[DFT (r2SCAN)] BaRh2Sb in R-3m: density of states within about 0.4 eV of the Fermi level = 0.471 states/eV per atom
[r2SCAN+D3(BJ)] Ga2TeSe in P3m1, sheet, 1 layer: mean distance to the nearest neighbour = 2.497 Å, height between the outermost atoms = 4.845 Å, lattice constant a = 3.916 Å
[hybrid DFT (HSE06)] SrCrF6 in R-3m, (11-20) surface, 3.6 Å film: largest spin moment on one atom = 1.957 μB
[DFT (r2SCAN)] 4H-ZnS in P63mc, Rh substituting for Zn (site 2 of 2), 1 in 16: lattice constant a = 3.813 Å, lattice constant c = 12.49 Å, mean distance from the doped site to its 4 nearest neighbours = 2.379 Å, change in volume per atom = 0.417 %